First-principles data

HSE06 on r²SCAN geometries predicts that an O atom (bonded to 2 Ga and 1 Zn; 3.00 Å from the defect) at interstitial H (charge -1; as H on metal; nearest metals Ga at 1.7 Å, Zn at 1.7 Å, Zn at 2.8 Å, Ga at 3.1 Å and Zn at 3.2 Å) in InGaZnO$_4$ in the amorphous phase (remark: such values missed their lab check; a learned potential made the glass; usually not the lowest form at this charge; the sign means little, as η is near 1) has a ¹⁷O NMR quadrupolar coupling parameter C_Q of -2.92 MHz.